Simulation summary

At the r2SCAN level, Pd on Si's site in TiSi2 (Cmcm) (the lowest of the inequivalent sites) shows a Bader charge of Pd of -0.92 e, a magnetic moment of Pd of 0 μB, a relaxation volume of 2.2 Å³, a shortest Pd-Si distance of 2.47 Å and a shortest Pd-Ti distance of 2.75 Å.
According to r2SCAN, Pd on Ta's site at the top of the slip by 1/2[1-11] on (110) in tantalum metal (Ta) (Im-3m) has a Bader charge of Pd (on the site nearest the fault plane) of -1.33 e, a distance from Pd to its nearest atom (on the site nearest the fault plane) of 2.776 Å, a Bader charge of Pd (far from the fault) of -1.33 e, a distance from Pd to its nearest atom (far from the fault) of 2.868 Å and a relaxation volume (far from the fault) of -3.9 Å³.
According to r2SCAN, an Pd atom inserted into amorphous Zr41Si11N48 (relaxed from the largest voids, mean over sites) (remark: a learned potential made the glass) has a Bader charge of Pd (at the easiest hop's saddle) of -0.52 e, a Bader volume of Pd (at the easiest hop's saddle) of 21.6 Å³, a magnetic moment of Pd (at the easiest hop's saddle) of 0 μB and a distance from Pd to its nearest atom (at the easiest hop's saddle) of 2.23 Å.
According to r2SCAN on r2SCAN+rVV10 geometries, a surface Pd atom (bonded to 9 Pd, and to Xe of the adsorbate; level with the adsorbate-free surface's top heavy atom) beside reacted XeF2 (split into Xe (on Pd) and 2 × F (on Pd)) on clean Pd(111) surface (coverage 0.95 per nm²) (remark: other products may be lower) has a Bader charge of Pd (ground state) of 0.01 e and a Bader charge of Pd (with the core hole, counting its charge) of 0.19 e.
At the r2SCAN level, the point defect Pd(Mo) in trimolybdenum silicide (Mo3Si) (Pm-3n) shows a Bader charge of Pd of -0.63 e, a magnetic moment of Pd of 0 μB, a relaxation volume of 0.8 Å³, a shortest Pd-Mo distance of 2.52 Å and a shortest Pd-Si distance of 2.72 Å.
According to r2SCAN, an added Pd atom in zirconium monocarbide (ZrC) (Fm-3m) (having taken the site of one C, which it pushed off) has a Bader charge of Pd of -0.99 e, a magnetic moment of Pd of 0 μB, a relaxation volume of 21.3 Å³, a shortest Pd-C distance of 2.18 Å and a shortest Pd-Zr distance of 2.57 Å.
At the r2SCAN level, an added Pd atom in Ni3Si (Pm-3m) (having taken the site of one Ni, which it pushed off) shows a Bader charge of Pd of -0.41 e, a magnetic moment of Pd of 0.01 μB, a relaxation volume of 23.6 Å³, a shortest Pd-Ni distance of 2.54 Å and a shortest Pd-Si distance of 2.55 Å.
At the r2SCAN level, palladium diffusing by the vacancy mechanism in iridium monosilicide (IrSi) (Pnma) (on Si's site, paired with a vacancy of Si, axes b < a < c) shows a Bader charge of Pd (in the lowest state) of -0.12 e, a magnetic moment of Pd (in the lowest state) of 0 μB, a relaxation volume (in the lowest state) of 0.4 Å³, a shortest Pd-Si distance (in the lowest state) of 2.52 Å and a shortest Pd-Ir distance (in the lowest state) of 2.58 Å.